Calculated properties

| crystal | symmetry | case | functional | result | experiment |
|---|---|---|---|---|---|
| ordered Sc<sub>0.625</sub>Ga<sub>0.375</sub>N | P4mm | - | r²SCAN+D3(BJ)-ATM | calculated energy gap 0.77 eV | - |
| K2PtSe2 | Immm | +0.75% shear strain between [100] and [010] | DFT-HSE06 | calculated smallest direct gap 2.614 eV | - |
| CaZrSb<sub>2</sub> | R3m | - | DFT-PBEsol | enthalpy of formation -0.79 eV/atom | - |
| dialuminum triselenide | Cc | (001) biaxial strain, ε<sub>∥</sub> = +2%, ε<sub>⊥</sub> = 0 | DFT-HSE06 | calculated smallest direct gap 2.876 eV; strain energy per atom 3.839 meV per atom; mean biaxial stress (tension positive) 1.140 GPa | unstrained Al2Se3 (α, monoclinic, Cc): band gap 3.1 eV |